| compound | space group | system | theory | calculated band gap [eV] |
|---|---|---|---|---|
| Ge2VBiS5 | P3m1 | at 6 GPa | r²SCAN+rVV10 | 0.00 |